Compound & Space group & Functional & Remark & ΔE$_{mix}$ vs. Pm InGaN$_{2}$ and Pm InAlN$_{2}$ [meV/atom] \\
\hline
In$_{4}$Al$_{3}$GaN$_{8}$ & Pm, #6 & DFT (PBEsol) & doubtful: it includes the strain energy of another functional's geometry & -3.193 \\